DFT results

At the optB86b-vdW level, parallel two-layer GaS with the top layer sliding from BccB to CaaC over an AbbA bottom layer (+2% in-plane biaxial strain, sites labeled bottom to top, uppercase for anions and lowercase for cations) (remark: the same calculation in r2SCAN+rVV10 missed its lab check) shows a Frenkel–Kontorova width of a shear-type domain wall of 3.99 nm.